Simulation summary

With r2SCAN+U, we obtain for Cu₃CoF₈ [P1] an elastic constant (C24) of 5.6 GPa, an elastic constant (C25) of 1.6 GPa, an elastic constant (C26) of -22.0 GPa, an elastic constant (C34) of 4.8 GPa, an elastic constant (C35) of 3.4 GPa and an elastic constant (C36) of -16.0 GPa.

Calculations on K₂Pb(OH)₆ [R3̄] with r²SCAN yield an elastic constant (C11) of 54.5 GPa, an elastic constant (C12) of 21.8 GPa, an elastic constant (C13) of 32.8 GPa, an elastic constant (C33) of 57.1 GPa, an elastic constant (C44) of 22.5 GPa and an elastic constant (C14) of 8.4 GPa.

With r²SCAN, we obtain for BaCa₃Rh [P6₃/mmc] an elastic constant (C11) of 26.6 GPa, an elastic constant (C12) of 6.5 GPa, an elastic constant (C13) of 7.7 GPa, an elastic constant (C33) of 42.7 GPa and an elastic constant (C44) of 11.2 GPa.

Calculations on Zr5TiCo6 [C2/m] with r²SCAN yield an elastic constant (C11) of 217 GPa, an elastic constant (C12) of 112 GPa, an elastic constant (C13) of 89.2 GPa, an elastic constant (C22) of 190 GPa, an elastic constant (C23) of 94.9 GPa and an elastic constant (C33) of 223 GPa.

Calculations on V₈CN₂ [C2/m] with r²SCAN yield an elastic constant (C11) of 434 GPa, an elastic constant (C12) of 148 GPa, an elastic constant (C13) of 151 GPa, an elastic constant (C22) of 461 GPa, an elastic constant (C23) of 180 GPa and an elastic constant (C33) of 373 GPa.

With r²SCAN, we obtain for MgPd3Ag [C2/c] an elastic constant (C11) of 214 GPa, an elastic constant (C12) of 106 GPa, an elastic constant (C13) of 81.5 GPa, an elastic constant (C22) of 206 GPa, an elastic constant (C23) of 95.2 GPa and an elastic constant (C33) of 223 GPa.

With r²SCAN, we obtain for Co4MnSe8 [F-43m] an elastic constant (C11) of 98.3 GPa, an elastic constant (C12) of 51.8 GPa and an elastic constant (C44) of 35.9 GPa.

With r2SCAN+rVV10, we obtain for Pd₃InSb₈ [R3̄] an elastic constant (C11) of 125 GPa, an elastic constant (C12) of 62.9 GPa, an elastic constant (C13) of 65.2 GPa, an elastic constant (C33) of 129 GPa, an elastic constant (C44) of 37.5 GPa and an elastic constant (C14) of 11.6 GPa.